DFT results

formula & symmetry & functional & result \\
\hline
Ga₃La₂Eu & P4/mmm & DFT-HSE06 & elastic constant C13 33.75 GPa; elastic constant C33 70.62 GPa; elastic constant C44 39.19 GPa; largest spin moment on one atom 7.030 μB; Poisson's ratio (Hill average) 0.235; longitudinal speed of sound in a polycrystal 3.631 km/s \\
InCdPSe & R3m & DFT-r2SCAN & elastic constant C13 37.31 GPa; elastic constant C33 107.7 GPa; elastic constant C44 20.39 GPa; Poisson's ratio (Hill average) 0.321; longitudinal speed of sound in a polycrystal 4.227 km/s; transverse speed of sound in a polycrystal 2.173 km/s \\